DFT results

[rev-vdW-DF2] adsorbed NbCl5 on bare W(110), non-dissociative adsorption, θ = 0.88 nm⁻² (remark: at best metastable, as a reacted form is lower in r2SCAN+rVV10): shortest bond from adsorbate Nb to surface W = 2.70 Å